Simulation summary

clean Ge(111)-2x2, adatom model, neutral Ga atom on Ge's site, 1.66 nm² supercell; RPBE//r2SCAN+rVV10 (remark: r2SCAN+rVV10 missed its lab check; may include the trapping of the dopant's carrier); segregation energy from the sixth atomic layer to an adatom's place (negative if favourable) -0.20 eV; segregation energy from the sixth atomic layer to the top atomic layer (a site that bears an adatom) (negative if favourable) 0.01 eV; segregation energy from the sixth atomic layer to the top atomic layer (a threefold site) (negative if favourable) 0.23 eV; segregation energy from the sixth atomic layer to the second atomic layer (negative if favourable) 0.41 eV; segregation energy from the sixth atomic layer to the third atomic layer (negative if favourable) -0.14 eV
clean GaN(000-1)-2×2 with Ga adatoms, neutral Sc atom on Ga's site, 1.05 nm² cell; rev-vdW-DF2//r2SCAN+rVV10 (remark: r2SCAN+rVV10 missed its lab check); segregation energy from the sixth atomic layer to an adatom's place (negative if favourable) -1.55 eV; segregation energy from the sixth atomic layer to the second atomic layer (negative if favourable) -1.20 eV; segregation energy from the sixth atomic layer to the fourth atomic layer (negative if favourable) -0.05 eV